Calculated properties

hydroxylated SnO$_{2}$(110) surface of rutile carrying 4.7 terminal plus 4.7 bridging OH per nm², C atom (in C2H3O2; bonded to 2 O and C) of the adsorbed product of the step OH* + AcOH → OAc* + H2O, coverage 0.78 per nm² by HSE06 ΔSCF on r2SCAN+rVV10 geometries (remark: its lab check passed, but had no case like this; the product may have lower forms) → binding energy E$_{b}$ of the carbon 1s level with respect to the vacuum level of the surface without adsorbates (calibrated to one measured line) 294.22 eV
amorphous indium zinc oxide with an atomic In:Zn ratio of 1:3, O atom (bonded to 2 In and 2 Zn at 2.02 to 2.41 Å), defect-free, quenched sample 5 by HSE06 on r2SCAN geometries (remark: such values missed their lab check; a learned potential made the glass; the sign means little, as η is near 1) → ¹⁷O quadrupole coupling constant (C_Q) 3.03 MHz
hydroxylated α-cristobalite SiO$_{2}$(101) (single silanols, 4.9 OH/nm²), band of the bend of OH bonded to Si (mixed with the Si-O stretch of OH bonded to Si; the lower in wavenumber of 2 such; one mode per cell) at the reacting site after the step O-HfCl3* + H2O2 → O-HfCl2(OOH)* + HCl (earlier: HfCl4 binds at O-H and loses Cl as HCl), 1.6 nm² cell by rev-vdW-DF2 (remark: not checked against measurements; the product may have lower forms) → IR intensity per cell with the field normal to the surface 55 km/mol
chlorine-on-oxygen substitutional defect in amorphous indium-gallium-zinc oxide (In:Ga:Zn molar ratio of 2:1:2), Fermi level at the conduction band minimum, against ½Cl2 and ½O2 by HISS (remark: a learned potential made the glass; not checked against measurements) → site-to-site standard deviation of the formation energy in charge state +1 0.38 eV
WOF$_{3}$ adsorbed on the O-precovered (12.1 nm⁻²), Si-terminated (112) surface of tetragonal WSi$_{2}$, 1.24 nm² cell by RPBE//rev-vdW-DF2 (remark: the same calculation in rev-vdW-DF2 missed its lab check on clean surfaces; the surface itself rearranges; the layer rearranges into a higher form than its reference, and a lower one may exist; may include a further rebuilding of the surface) → adsorption energy, with more negative values meaning stronger binding -0.26 eV
free-standing rutile (P42/mnm) TiO$_{2}$(110) slab with 6 cation layers, 2×1 cell, bare, doped with 2 Gd for Ti and 1 O vacancy per 38 Å² cell, dopants in the outermost cation layer by one-shot HSE06 on r2SCAN+rVV10 orbitals and geometries (remark: the same calculation in r2SCAN+rVV10 missed its lab check; includes a lasting rearrangement of the host) → segregation energy relative to the film center (negative if favorable) -0.363 eV per Gd
amorphous In-Ga oxide (In:Ga = 2:1), O atom (bonded to 2 In and 1 Ga; 2.57 Å from the defect) at interstitial H (charge -1; as H on metal; nearest metals In at 1.9 Å, In at 1.9 Å, Ga at 2.6 Å, In at 3.2 Å and Ga at 3.3 Å) by LAK on r2SCAN geometries (remark: such values missed their lab check; a learned potential made the glass; usually not the lowest form at this charge; includes a lasting rearrangement of the glass) → ¹⁷O quadrupole coupling constant (C_Q) 4.75 MHz
transition state for the oxidative addition reaction RhCl3 + HBr → RhHBrCl3 in the gas phase, triplet pathway by ωB97X-D3(BJ) → r_Br–H (breaking bond) 1.91 Å, Br-H Mayer bond order (breaking bond) 0.29, d(Rh–Br) of the forming bond 2.39 Å, Mayer bond order of the developing rhodium–bromine bond 0.82, d(Rh–H) of the forming bond 1.55 Å, Mayer bond order of the developing rhodium–hydrogen bond 0.67
amorphous oxide with a metal composition of In:Ga:Zn = 1:2:1, O atom (neighbours Ga at 1.93 Å (which has 3 O), In at 2.15 Å (6 O), In at 2.22 Å (5 O); 2.9 Å from the defect) at an O vacancy holding one H (charge 0; as H on metal; the missing O was bonded to 1 In, 2 Ga and 1 Zn; nearest metals Ga at 1.8 Å, In at 1.9 Å, Zn at 2.6 Å, Ga at 2.6 Å and In at 3.6 Å) by r2SCAN (remark: a learned potential made the glass; this form is never the stable one in HSE06) → local s spin magnetization inside the PAW sphere 0.007 electrons, p contribution to the atom's net spin in its projector augmented-wave (PAW) sphere 0.071 electrons
m-HfO$_{2}$, defect pair of the O vacancy and Lu at the Hf position, charge +1, on the O site with 3 Hf at 2.04 to 2.14 Å, atom: O with 2 Hf at 1.99 to 2.10 Å and 1 Lu at 2.21 Å, 2.2 Å from the defect by HSE06 ΔSCF on r2SCAN geometries (remark: such values missed their lab check) → O 1s BE shift referenced to the same crystallographic site in the pristine host 0.21 eV, ΔE$_{B}$(O 1s) relative to the perfect-crystal O site average -0.04 eV
polar orthorhombic (Pca21) Hf$_{0.5}$Zr$_{0.5}$O$_{2}$ with N on 1.56% of the anion sites and F on 1.56% of the anion sites, stress-free, one quasi-random Hf16Zr16O62NF cell, uniform polarization reversal through the tetragonal structure by LDA (remark: not checked against measurements) → ferroelectric switching barrier 57.0 meV per formula unit, energy of the polarization-reversed state with respect to the starting state, for a fixed dopant arrangement 2.3 meV per formula unit, ferroelectric polarization P$_{s}$ along c, half of the total reversal 2P_s 54.9 μC/cm2
reaction SiH* → H* + Si* on Si-terminated Mo3Si(110) precovered with 8.9 C per nm², 1.35 nm² cell by RPBE//rev-vdW-DF2 (remark: not checked against measurements; the surface itself rearranges; the layer rearranges into a higher form than its reference, and a lower one may exist; an adsorbed atom has sunk below the surface; an adsorbed state may be short-lived; may include a further rebuilding of the surface) → energy change of the surface reaction, each species adsorbed on its own -0.21 eV
gaseous ZrCl(NMe2), name: chloro(dimethylamido)zirconium by binary-encounter-Bethe (BEB) theory on G0W0 levels//ωB97X-D3(BJ) (remark: not checked against measurements; a ground state's spin is unsure) → total electron-impact ionization cross section Q$_{ion}$(50 eV) 17.7 Å², total electron-impact ionization cross section Q$_{ion}$(70 eV) 18.2 Å², total electron-impact ionization cross section Q$_{ion}$(100 eV) 17.3 Å², total electron-impact ionization cross section Q$_{ion}$(200 eV) 13.4 Å², total electron-impact ionization cross section Q$_{ion}$(500 eV) 7.71 Å², total electron-impact ionization cross section Q$_{ion}$(1000 eV) 4.64 Å²
Co in P63/mmc, free-standing 2.38 nm thick (0001) film, 12 atomic layers by r2SCAN on rescaled PBEsol geometries → Fermi-level DOS per atom 0.665 states/(eV atom)
Br/Al(111) at a coverage of 4.8 atoms/nm², recoil ejection of AlBr2 from the surface, kick along the outward normal to the group AlBr2 as a whole, which has 1 Al-Al and 1 Al-Br bonds to the surface and whose Al lies 0.98 Å below the highest atom, 0.83 nm² cell at 0 K, one trajectory after a recoil of 4.764 eV, the departing fragment being the kicked atoms with any ligands that hung on them, less any that have broken away by r2SCAN molecular dynamics → total on-site magnetic moment of the departing fragment's atoms at 268.88 fs 0.00 Bohr magnetons, total on-site magnetic moment of the departing fragment's atoms at 413.02 fs 0.00 Bohr magnetons
V_N carrying 2 extra H atoms near the Si$_{3}$N$_{4}$/Si(001) heterointerface, 2.1 Å into the amorphous Si3N4 from interface 1 by HSE06 (remark: one site in one model; includes a wider rearrangement of the stack; the defect moves or rebonds away from this site; this method missed its lab check) → (+3/-1) charge transition level above the Si VBM 0.15 eV
amorphous gallium zinc oxide with an atomic Ga:Zn ratio of 1:1, O atom (neighbours Ga at 1.86 Å (which has 4 O), Ga at 1.86 Å (5 O), Zn at 2.21 Å (4 O), Zn at 2.27 Å (5 O); 2.61 Å from the defect) at an O vacancy (charge +2; the missing O was bonded to 2 Ga and 1 Zn; nearest metals Zn at 1.5 Å, Ga at 2.1 Å, Ga at 2.9 Å, Zn at 3.1 Å and Ga at 3.3 Å) by HSE06 ΔSCF on r2SCAN geometries (remark: not checked against measurements; a learned potential made the glass; includes a lasting rearrangement of the glass; without the cell's charged background, about 0.2 eV higher per unit of positive charge) → O 1s XPS binding energy shift vs. the mean over O atoms in the defect-free film 0.17 eV
amorphous gallium zinc oxide with an atomic Ga:Zn ratio of 5:1, O atom (bonded to 1 Ga and 2 Zn; 3.59 Å from the defect) at interstitial H (charge -1; as H on metal; nearest metals Ga at 1.5 Å, Zn at 2.2 Å, Ga at 2.7 Å, Ga at 3.0 Å and Ga at 3.3 Å) by r2SCAN (remark: not checked against measurements; a learned potential made the glass; usually not the lowest form at this charge; includes a lasting rearrangement of the glass; without the cell's charged background, about 0.2 eV higher per unit of positive charge; with the core hole its sign may differ) → initial-state chemical shift of the O 1s binding energy from its mean in the defect-free film -0.49 eV, O 1s binding energy shift without final-state effects, relative to the same atom in the absence of the defect -0.26 eV
Si monovacancy near the interface between Si$_{2}$N$_{2}$O and Si(001), 7.8 Å into the Si from interface 1, at a site bonded to 4 Si by HSE06 (remark: one site in one model; this method missed its lab check) → isotropic Si-29 hyperfine coupling constant of the atom with the largest spin density, charge state +1 -260.9 MHz
surface reaction CH$_{2}$C_ads → CH$_{2}$_ads + C$_{ads}$ at the Al/Ru-terminated (110) surface of RuAl by rev-vdW-DF2 → breaking C–C bond length in the transition state 2.10 Å, magnitude of the imaginary frequency at the transition state in the rigid-slab approximation 382 cm-1, net atomic Bader charges summed over the adsorbate in the transition state -1.35 e, ΔZPE‡ (forward) -0.10 eV
pristine Mo(110) slab, band of the rock of CH2 bonded to two Mo and O (mixed with the twist of CH2 bonded to two Mo and O; one mode per cell) at the reacting site after the step OMe* → H2C=O* + H* (earlier: OMe is adsorbed alone), 1.1 nm² cell by r2SCAN+rVV10 (remark: the product may have lower forms) → share of the assigned vibration in the band 73 %
amorphous oxide with a metal composition of In:Ga:Zn = 3:1:2, O atom (of a hydroxyl; neighbours Zn at 1.89 Å (which has 4 O), Zn at 1.97 Å (5 O); H at 0.968 Å; 0.97 Å from the defect) at interstitial H (charge -1; as a hydroxyl; nearest metals Zn at 2.4 Å, Zn at 2.5 Å, Ga at 2.9 Å, Ga at 3.2 Å and In at 3.3 Å) by r2SCAN (remark: such values missed their lab check; a learned potential made the glass; it may ionize in a larger cell; metals trap two of the electrons, and in HSE06 such forms are almost never as stable as charge +1; includes a lasting rearrangement of the glass; the sign means little, as η is near 1) → ¹⁷O quadrupole coupling constant (C_Q) 6.83 MHz, asymmetry parameter η of the electric field gradient tensor 0.95
decomposition of H$_{2}$O$_{2}$* to OOH* + H* over Ir(111) in the presence of coadsorbed cyclopentadienyl (Cp) at 1.9 nm⁻², 1.61 nm² cell by optB88-vdW//rev-vdW-DF2 (remark: the same calculation in rev-vdW-DF2 missed its lab check on clean surfaces' barriers; the layer has a lower arrangement that the search missed; the clean surface's cell may differ in width) → difference in gas-referenced transition-state energy between the covered and clean surfaces (covered − clean) -0.21 eV
3-layer stack of α-In2Se3-type In2S3 (fourfold side up) in AcBbA BaCcB CbAaC stacking, sites lettered from the bottom, anions in capitals by LDA (remark: not checked against measurements; rough, as the gap is nearly or fully closed) → electrostatic potential jump from the vacuum below to the vacuum above 2925.8 mV, out-of-plane 2D polarisation (positive upwards) 25.906 pC/m
MgCl$_{2}$(s) in R-3m, etch reaction MgCl2(s) + CNCH3(g) → MgCl2(CNCH3)(g) by r2SCAN+rVV10 → energy of the overall reaction per atom removed 1.60 eV
gaseous TaCl4(NiPr2), name: tetrachloro(diisopropylamido)tantalum by ωB97M-V//ωB97X-D3(BJ) (remark: not checked against measurements; the ion is at best metastable) → adiabatic ionisation potential (AIP) 8.24 eV
gas-phase insertion reaction of GeH$_{2}$ with NbF$_{5}$ giving Nb(GeH$_{2}$F)F$_{4}$ by ωB97M-V//ωB97X-D3(BJ) → Eckart tunnelling factor κ at 100 °C for the highest TS 1, Eckart tunnelling factor κ at 200 °C for the highest TS 1, Eckart tunnelling factor κ at 300 °C for the highest TS 1, Eckart tunnelling factor κ at 400 °C for the highest TS 1
tetragonal SrTiO3 in I4/mcm, F on O's site next to a vacancy of Ti, charge -3, on the O site with 2 Ti at 1.96 Å and 4 Sr at 2.67 to 2.85 Å, atom: O with 1 Ti at 1.78 Å and 4 Sr at 2.51 to 2.78 Å, 2.1 Å from the defect by HSE06 ΔSCF on r2SCAN geometries (remark: such values missed their lab check) → O 1s BE shift referenced to the same crystallographic site in the pristine host -0.55 eV, ΔE$_{B}$(O 1s) relative to the perfect-crystal O site average -0.56 eV
surface-hydroxylated m-ZrO$_{2}$($\bar{1}$11) (4.5 OH_br/nm²), C atom (bonded to 2 H and 2 C; one of 2 alike) of intact adsorbed butanal, coverage 0.75 per nm² by PBEsol ΔSCF on r2SCAN+rVV10 geometries (remark: not checked against measurements; a bond of the surface opens) → core-level C 1s binding-energy shift (relative to C bonded to 2 H and 2 C in gaseous butanal, a mean over 2 such atoms) -1.35 eV
(2×1)-reconstructed Ge(100) surface with each dimer capped by one OH and one H and all OH on the same side of the row, band of the Ge-O stretch of OH bonded to Ge (2 modes per cell) at the reacting site after the step O-H* + MoO2Cl2 → O-MoO2Cl* + HCl, 1.3 nm² cell by rev-vdW-DF2 (remark: the product may have lower forms) → intensity-weighted mean harmonic frequency 580 cm-1
cleavage of Si–P in Si(OH)$_{3}$–PH$_{2}$ by HF$_{2}$⁻ (aq.), phosphorus-doped Si cluster model, 3 further explicit waters, etchant at 1 mol/L, associative path by r2SCAN-D4/SMD//B3LYP-D4 (remark: this method missed its lab check) → product-complex free energy at 25 °C, referenced to the free reactants -86.6 kJ/mol
the first transition state in the aqueous oxidation of the Si-H bond of Si(OH)-H on an edge of a ten-atom cage cut from silicon and capped with H, as on a (100) face (a cluster model of silicon) by H2O2 with F⁻, 3 further explicit waters, etchant at 1 mol/L, its parts already together, multistep oxidation; at this point: Si-O forms and H transfer by ωB97M-V/SMD//B3LYP-D4 → WBI of the Si–H bond to the leaving group 0.87, IAO-derived charge of the silicon center 0.86 e, IAO charge on the leaving H -0.18 e, WBI of the forming Si–O bond 0.30